DFT results

compound  space group  case  theory  remark  n_H(295 K) from the magnitude of the mean Hall coefficient [×10²² cm⁻³]  ratio of Hall mobility to mean free path (in nm) at 295 K [cm² V⁻¹ s⁻¹]
La3Al  #221  crystal structure from r2SCAN  r²SCAN + Boltzmann transport with a constant mean free path  this method missed its lab check; the lattice has imaginary phonons at 295 K in one or more functionals  6.00  0.907
Hf2Al  #140  crystal structure from r2SCAN  PBEsol + Boltzmann transport with a constant mean free path  the same calculation in r2SCAN missed its lab check; so anisotropic that a polycrystal's value can lie far from the mean  2.79  1.72